r²SCAN run on AgMnO2 (C2/m), -2% biaxial strain in the (100) plane (remark: not the ground state) finished: largest O–ligand distance in the first coordination shell = 2.276 angstrom
r²SCAN run on LiO (C2/m, monoclinic), -1.2% uniaxial strain along [010] finished: largest O–ligand distance in the first coordination shell = 1.515 angstrom, average strain perpendicular to the loading direction = 0.346 %
r²SCAN run on monoclinic Ag2CO3, at 12 GPa finished: largest O–ligand distance in the first coordination shell = 1.298 angstrom, ΔV/V = -13.44 %
r²SCAN run on K2TaNbO6 (Imm2) finished: largest O–ligand distance in the first coordination shell = 2.117 angstrom